DFT results

## Zr3Ta3Al2 (R32)
HSE06 results
average DOS within approximately ±0.4 eV of the Fermi level: 0.905 states/eV per atom

## CdGeSSeSn₂Te₂ (Pm), 2 + 2 superlattice
r2SCAN+rVV10 results
average DOS within approximately ±0.4 eV of the Fermi level: 0.131 states/eV per atom